formula, system, method, remark, standard Gibbs free energy change at 25 °C [kJ mol⁻¹]
"aqueous conversion of [Sr(C2O4)(H2O)6] (square antiprismatic, singlet, ligand bound by 2 carboxyl O) to [Sr(C2O4)(H2O)7] (square antiprismatic, singlet, ligand bound by 1 carboxyl O)", "balanced by liquid water; ligand, in any protonation state: oxalate", r²SCAN-D4/SMD//B3LYP-D4 with no outer waters, not checked against measurements, 9.1
"aqueous conversion of [Hf(C6H5O7)(OH)3]²⁻ (distorted octahedral, singlet, ligand bound by 1 alcohol OH and 2 carboxyl O, protonated at coordinated alcohol O) to [Hf(C6H5O7)(OH)3(H2O)]²⁻ (octahedral, singlet, ligand bound by 1 alcohol O and 1 carboxyl O, protonated at carboxyl O)", "balanced by liquid water; ligand, in any protonation state: citrate", PBE0-D3(BJ)/SMD//B3LYP-D4 with no outer waters, not checked against measurements, 28.0
"aqueous conversion of [VOCl2(OH)(H2O)]⁻ (distorted trigonal bipyramidal, doublet) to [VOCl2(OH)]⁻ (tetrahedral, doublet)", balanced by liquid water, r²SCAN-D4/SMD//B3LYP-D4 with no outer waters, not checked against measurements, 16.5
"aqueous conversion of [Cr(H2O)6]²⁺ (octahedral, quintet) to [Cr(H2O)4]²⁺ (square planar, quintet)", balanced by liquid water, r²SCAN-D4/SMD//B3LYP-D4 with no outer waters, not checked against measurements, 15.7
"the aqueous conversion of [Cu(NO3)(H2O)3] (tetrahedral, singlet, ligand bound by 1 O) to [Cu(NO3)(H2O)2] (T-shaped, singlet, ligand bound by 1 O)", "balanced by liquid water; ligand, in any protonation state: nitrate", r²SCAN-D4/SMD//B3LYP-D4 with no outer waters, not checked against measurements, -3.6
"aqueous conversion of [In(NO3)2(H2O)4]⁺ (octahedral, singlet, ligand bound by 2 O) to [In(NO3)2(H2O)3]⁺ (pentagonal bipyramidal, singlet, ligand bound by 4 O)", "balanced by liquid water; ligand, in any protonation state: nitrate", r²SCAN-D4/SMD//B3LYP-D4 with no outer waters, not checked against measurements, -6.9
"the aqueous conversion of [Mg(C2H4O7P2)(H2O)4]²⁻ (octahedral, singlet, ligand bound by 2 phosphoryl O, protonated at alcohol O) to [Mg(C2H5O7P2)(OH)(H2O)]²⁻ (tetrahedral, singlet, ligand bound by 2 phosphoryl O, protonated at alcohol O and phosphoryl O)", "balanced by liquid water; ligand, in any protonation state: 1-hydroxyethane-1,1-diphosphonate", PBE0-D3(BJ)/SMD//B3LYP-D4 with no outer waters, not checked against measurements, 19.7
"aqueous conversion of [Hf(C2H4NO2)2(OH)2(H2O)] (pentagonal bipyramidal, singlet, ligand bound by 2 amine N and 2 carboxyl O) to [Hf(C2H4NO2)(C2H5NO2)(OH)3(H2O)] (capped octahedral, singlet, ligand bound by 1 amine N and 2 carboxyl O, protonated at amine N)", "balanced by liquid water; ligand, in any protonation state: glycinate", LC-ωPBE-D3(BJ)/SMD//B3LYP-D4 with no outer waters, not checked against measurements, 25.4
"the aqueous conversion of [NiCl3(OH)(H2O)]²⁻ (distorted trigonal bipyramidal, triplet) to [NiCl3(OH)(H2O)2]²⁻ (octahedral, triplet)", balanced by liquid water, ωB97M-V/SMD//B3LYP-D4 with no outer waters, not checked against measurements; a species may have a lower form, 18.9
"aqueous conversion of [Cd(C2H7NO)(H2O)4]²⁺ (octahedral, singlet, ligand bound by 1 alcohol OH and 1 amine N, protonated at coordinated alcohol O) to [Cd(C2H7NO)(H2O)3]²⁺ (trigonal bipyramidal, singlet, ligand bound by 1 alcohol OH and 1 amine N, protonated at coordinated alcohol O)", "balanced by liquid water; ligand, in any protonation state: ethanolamine", LC-ωPBE-D3(BJ)/SMD//B3LYP-D4 with no outer waters, not checked against measurements, 6.8
"the aqueous conversion of [GaCl3(H2O)] (tetrahedral, singlet) to [GaCl3(H2O)3] (octahedral, singlet)", balanced by liquid water, ωB97M-V/SMD//B3LYP-D4 with 12 explicit outer waters and a learned potential's vibrations, not checked against measurements; unsure by about 10 kJ/mol, 1.0
"aqueous conversion of [RuF(OH)(H2O)4]²⁺ (octahedral, triplet) to [RuF(OH)(H2O)4]²⁺ (octahedral, singlet)", -, r²SCAN-D4/SMD//B3LYP-D4 with no outer waters, not checked against measurements, 46.1
"the aqueous conversion of [TaF(OH)5]⁻ (octahedral, singlet) to [TaOF(OH)3(H2O)]⁻ (octahedral, singlet)", balanced by liquid water, LC-ωPBE-D3(BJ)/SMD//B3LYP-D4 with no outer waters, not checked against measurements, 4.9
"aqueous conversion of [In(HO2)3(H2O)3] (octahedral, singlet, ligand bound by 3 O, protonated at O ×3) to [In(HO2)3(H2O)2] (trigonal bipyramidal, singlet, ligand bound by 3 O, protonated at O ×3)", "balanced by liquid water; ligand, in any protonation state: peroxide", LC-ωPBE-D3(BJ)/SMD//B3LYP-D4 with no outer waters, not checked against measurements, 0.8
"aqueous conversion of [Ti(C6H4O2)(OH)2(H2O)2] (distorted octahedral, singlet, ligand bound by 2 phenolic O) to [Ti(C6H4O2)(OH)2(H2O)] (trigonal bipyramidal, singlet, ligand bound by 2 phenolic O)", "balanced by liquid water; ligand, in any protonation state: catecholate", LC-ωPBE-D3(BJ)/SMD//B3LYP-D4 with no outer waters, not checked against measurements, -1.0
"the aqueous conversion of [Ga(C4H2O4)(H2O)4]⁺ (octahedral, singlet, ligand bound by 2 carboxyl O) to [Ga(C4H2O4)(H2O)5]⁺ (octahedral, singlet, ligand bound by 1 carboxyl O)", "balanced by liquid water; ligand, in any protonation state: maleate", PBE0-D3(BJ)/SMD//B3LYP-D4 with no outer waters, not checked against measurements, 2.1
"aqueous conversion of [Sr(C6H4O2)(H2O)6] (distorted dodecahedral, singlet, ligand bound by 2 phenolic O) to [Sr(C6H5O2)(OH)(H2O)6] (capped square antiprismatic, singlet, ligand bound by 1 phenolic O and 1 phenolic OH, protonated at coordinated phenolic O)", "balanced by liquid water; ligand, in any protonation state: catecholate", LC-ωPBE-D3(BJ)/SMD//B3LYP-D4 with no outer waters, not checked against measurements, 31.7
"aqueous conversion of [Pb(NH2OH)2(H2O)3]²⁺ (roughly square pyramidal, singlet, ligand bound by 1 O on N and 1 amine N, protonated at O on N and amine N) to [Pb(NH2OH)2(H2O)]²⁺ (trigonal pyramidal, singlet, ligand bound by 2 O on N, protonated at amine N ×2)", "balanced by liquid water; ligand, in any protonation state: hydroxylamine", ωB97M-V/SMD//B3LYP-D4 with no outer waters, not checked against measurements, 3.0
"the aqueous conversion of [Ti(C6H4O2)2(H2O)2] (distorted octahedral, singlet, ligand bound by 4 phenolic O) to [Ti(C6H4O2)(C6H5O2)(OH)(H2O)2] (octahedral, singlet, ligand bound by 3 phenolic O, protonated at phenolic O)", "balanced by liquid water; ligand, in any protonation state: catecholate", PBE0-D3(BJ)/SMD//B3LYP-D4 with no outer waters, not checked against measurements, 11.5
"the aqueous conversion of [Pb(NO3)(H2O)4]⁺ (roughly square pyramidal, singlet, ligand bound by 1 O) to [Pb(NO3)(H2O)2]⁺ (pyramidal, with the ion at the apex, singlet, ligand bound by 2 O)", "balanced by liquid water; ligand, in any protonation state: nitrate", PBE0-D3(BJ)/SMD//B3LYP-D4 with no outer waters, not checked against measurements, -11.7
"the aqueous conversion of [Zn(NH3)3(H2O)3]²⁺ (distorted octahedral, singlet) to [Zn(NH3)3(H2O)]²⁺ (tetrahedral, singlet)", balanced by liquid water, PBE0-D3(BJ)/SMD//B3LYP-D4 with no outer waters, not checked against measurements, -26.1
"the aqueous conversion of [Fe(C2H2N3)(H2O)5]⁺ (octahedral, quintet, ligand bound by 1 ring N) to [Fe(C2H3N3)(OH)(H2O)4]⁺ (octahedral, quintet, ligand bound by 1 ring N, protonated at ring N)", "balanced by liquid water; ligand, in any protonation state: 1,2,4-triazole", ωB97M-V/SMD//B3LYP-D4 with no outer waters, not checked against measurements, 11.7
"the aqueous conversion of [Ru(C3H6NO2)(H2O)4]²⁺ (octahedral, doublet, ligand bound by 1 amine N and 1 carboxyl O) to [Ru(C3H7NO2)(OH)(H2O)3]²⁺ (octahedral, doublet, ligand bound by 1 amine N and 1 carboxyl O, protonated at carboxyl O)", "balanced by liquid water; ligand, in any protonation state: β-alaninate", ωB97M-V/SMD//B3LYP-D4 with no outer waters, not checked against measurements, 6.1
"aqueous conversion of [Bi(H2O2)(OH)(H2O)4]²⁺ (distorted pentagonal pyramidal, singlet, ligand bound by 1 OH, protonated at O and coordinated O) to [Bi(HO2)(H2O)5]²⁺ (pentagonal pyramidal, singlet, ligand bound by 1 O, protonated at O)", "balanced by liquid water; ligand, in any protonation state: peroxide", LC-ωPBE-D3(BJ)/SMD//B3LYP-D4 with no outer waters, not checked against measurements, 3.7
"the aqueous conversion of [Cd(C3H4N2)(OH)(H2O)4]⁺ (octahedral, singlet, ligand bound by 1 ring N, protonated at ring N) to [Cd(C3H4N2)(OH)(H2O)2]⁺ (tetrahedral, singlet, ligand bound by 1 ring N, protonated at ring N)", "balanced by liquid water; ligand, in any protonation state: imidazole", PBE0-D3(BJ)/SMD//B3LYP-D4 with no outer waters, not checked against measurements, -5.6
"the aqueous conversion of [MoO2(C2H3O3)(OH)(H2O)] (distorted octahedral, singlet, ligand bound by 1 alcohol OH and 1 carboxyl O, protonated at coordinated alcohol O) to [MoO2(C2H2O3)(H2O)2] (octahedral, singlet, ligand bound by 1 alcohol O and 1 carboxyl O)", "balanced by liquid water; ligand, in any protonation state: glycolate", PBE0-D3(BJ)/SMD//B3LYP-D4 with no outer waters, not checked against measurements, 7.5
"aqueous conversion of [Sr(SO4)(H2O)7] (dodecahedral, singlet, ligand bound by 1 sulfuryl O) to [Sr(SO4)(H2O)5] (pentagonal bipyramidal, singlet, ligand bound by 2 sulfuryl O)", "balanced by liquid water; ligand, in any protonation state: sulfate", ωB97M-V/SMD//B3LYP-D4 with no outer waters, not checked against measurements, 0.5
"the aqueous conversion of [Co(NH3)5(H2O)]²⁺ (octahedral, quartet) to [Co(NH3)5]²⁺ (trigonal bipyramidal, quartet)", balanced by liquid water, PBE0-D3(BJ)/SMD//B3LYP-D4 with no outer waters, not checked against measurements, 6.3
"aqueous conversion of [BaCl(H2O)7]⁺ (distorted dodecahedral, singlet) to [BaCl(H2O)6]⁺ (pentagonal bipyramidal, singlet)", balanced by liquid water, PBE0-D3(BJ)/SMD//B3LYP-D4 with no outer waters, not checked against measurements, 2.6
"aqueous conversion of [Cu(NH2OH)(OH)(H2O)3]⁺ (square pyramidal, doublet, ligand bound by 1 amine N, protonated at O on N) to [Cu(NH2OH)(OH)(H2O)2]⁺ (square planar, doublet, ligand bound by 1 amine N, protonated at O on N)", "balanced by liquid water; ligand, in any protonation state: hydroxylamine", LC-ωPBE-D3(BJ)/SMD//B3LYP-D4 with no outer waters, not checked against measurements, 5.6
"aqueous conversion of [Ce(HO2)2(H2O)5]⁺ (distorted tricapped trigonal prismatic, doublet, ligand bound by 2 O and 2 OH, protonated at coordinated O ×2) to [Ce(HO2)2(H2O)5]⁺ (dodecahedral, doublet, ligand bound by 2 O and 1 OH, protonated at O and coordinated O)", "ligand, in any protonation state: peroxide", r²SCAN-D4/SMD//B3LYP-D4 with no outer waters, "not checked against measurements; Ce's f orbital was held fixed, which can move it by several kJ/mol", 11.6
coordination change in water from six-coordinate octahedral [AlF3(H2O)3] to five-coordinate trigonal bipyramidal [AlF3(H2O)2] (both in the singlet state), balanced by liquid water, ωB97M-V/SMD//B3LYP-D4 with no outer waters, not checked against measurements, 2.3